Computed values

compound  symmetry  case  method  remark  result
ErNiC2  Amm2  -  GGA-PBEsol  -  magnetic moment 0.65 μB per atom
GaLaSrO₄  I4mm, No. 107  (100)-oriented surface, 9.6 Å film  GGA-PBEsol  -  ionization energy 4.47 eV
Au₃RbSe₂  P-3m1, No. 164  -  r²SCAN  -  bulk modulus 15 GPa
Pt3In8Ga  Pm-3m  neutral In-on-Pt antisite, 24-atom cell, from the pure elements  DFT-LDA  doubtful: it includes the strain energy of another functional's geometry  formation energy 1.63 eV